Computed values

When a surface Si atom (bonded to 2 Co and Si, and to O of the adsorbate; 0.2 Å above the adsorbate-free surface's top heavy atom; one of 2 alike) beside reacted O2 (split into 2 × O (on Si)) on Si-terminated bare CoSi2(111) surface (outermost trilayer Si-Co-Si) (coverage 0.91 per nm²) is calculated with r2SCAN ΔSCF on r2SCAN+rVV10 geometries (remark: its lab check passed, but had no case like this; other products may be lower), the E_B(Si 2p3/2) (E_F = 0, calibrated to one experimental line) is 99.23 eV, the Si 2p3/2 BE shift from the substrate signal is -0.16 eV, the initial-state term of ΔE_B(Si 2p3/2) relative to the substrate line is -0.06 eV and the final-state term of ΔE_B(Si 2p3/2) relative to the substrate peak is -0.10 eV.

We ran HSE06 ΔSCF on r2SCAN+rVV10 geometries on a surface Si atom (bonded to 3 Si, and to O of the adsorbate; 0.5 Å below the adsorbate-free surface's top heavy atom) beside intact adsorbed H2O2 on pristine p(2×2)-reconstructed Si(100) with buckled dimers (coverage 0.85 per nm²) (remark: at best metastable, as a reacted form is lower) and found that its Si 2p3/2 core-level binding energy (CLBE, from the surface's pre-adsorption vacuum level, aligned to one measured peak) is 105.28 eV and its Si 2p3/2 BE shift from the substrate signal is 0.99 eV.